PTO (I4/mcm), at 16 GPa by GLLB-SC → theoretical bandgap energy 2.8 eV